At the DFT (r2SCAN) level, Mn2NiPdCu4 in P4/mmm shows a density of 8.79 g/cm³, an energy above competing phases of 75 meV/atom, a cohesive energy of 3.98 eV/atom and a states at Fermi level of 0.26 per eV per atom. At the r²SCAN+rVV10 level, Cu1 Pt1 Se2 in P3m1 shows a density of 8.44 g/cm³, an energy above competing phases of 269 meV/atom, a cohesive energy of 3.99 eV/atom and a states at Fermi level of 0.54 per eV per atom. According to DFT (r2SCAN), Mg2InC in Cm has an energy of formation of 0.0 eV per atom. At the DFT (r2SCAN) level, Al3 O6 Sc1 in Cc shows a net moment of 0.0 μB per atom. Experimentally, MnAl (phase not stated) has a formation enthalpy of -43.4 kJ/mol, or -0.225 eV/atom. At the DFT (r2SCAN) level, τ-MnAl in P4/mmm shows an energy of formation of -0.3 eV per atom. At the DFT (r2SCAN) level, B1 N3 Zn3 in P63/m shows an energy of formation of -0.4 eV per atom. At the DFT (r2SCAN) level, the Re3 Zn1 Zr2 (0001) surface in R-3m shows a surface energy of 2.3 J/m². According to AFQMC on the volume (with the RPA's size correction), Cu1 N3 Zr2 in R-3m has a volume by AFQMC of 13.17 Å³ per atom, a correction by AFQMC to the volume of -0.4 % and a bulk modulus by AFQMC of 198 GPa. At the DFT (r2SCAN) level, Cs3 Sn4 Tl2 in Immm shows a net moment of 0.0 μB per atom. At the hybrid DFT (HSE06) level, Ni1 O4 Ta1 in I41md shows an energy of formation of -2.1 eV per atom. At the DFT (r2SCAN) level, N3 Nb2 V1 in P-6m2 shows an energy of formation of -1.3 eV per atom. At the DFT (r2SCAN) level, Al2 B6 Cr4 Ni1 Tc2 in Cmmm shows a largest atomic moment of 1.24 μB, a magnetisation of 0.00 T, a size of the spin polarisation at Fermi level of 0.00 % and a lead of parallel spins over the best other order of -27 meV per magnetic atom. According to DFT (r2SCAN), Co2 Fe5 in R-3m has a bulk modulus of 196 GPa. According to DFT (r2SCAN), the Ca2 O6 Re1 Ti1 (11-2) surface in P21/c has a surface energy of 1.4 J/m². At the r²SCAN+U level, Co3AuO6 in C2/m shows a calculated least direct gap of 1.17 eV. According to r²SCAN+rVV10, AgCuSF6 in P-1 has a largest atomic moment of 0.75 μB, a magnetisation of 0.00 T and a lead of parallel spins over the best other order of -29 meV per magnetic atom. According to r²SCAN+U, Cu3 Li3 Ni2 O8 in R-3m has a volume of 9 Å³ per atom. At the r²SCAN+rVV10 level, Cd1 Ni1 Zn1 in Imma shows a net moment of 0.0 μB per atom. At the DFT (r2SCAN) level, Fe2CoNi3B3 in Fmmm shows a density of 7.99 g/cm³, an energy above competing phases of 36 meV/atom, a cohesive energy of 5.41 eV/atom and a states at Fermi level of 0.53 per eV per atom. According to r²SCAN+rVV10, H1 N1 O3 Si2 in I212121 has an energy of formation of -2.2 eV per atom. According to r²SCAN+DMFT at 600 K with a fixed double counting, SrCr4N4 in I4/m (double counting: fixed, bands: r2scan, kelvin: 600) has a magnetic ions' share of the states at the poorer edge of the gap by DMFT, taken as 0 if there is no gap or a wide band sets it of 0.00 %. According to r²SCAN+rVV10, S1 Sb4 Tl2 in P-3m1 has a bulk modulus of 26 GPa. At the DFT (r2SCAN) level, Al1 As1 Ga1 P1 in R3m shows a bulk modulus of 81 GPa. According to r²SCAN+rVV10, Hg1 Se2 Zn1 in R3m has a density of 6.89 g/cm³, an energy above competing phases of 43 meV/atom and a cohesive energy of 2.46 eV/atom.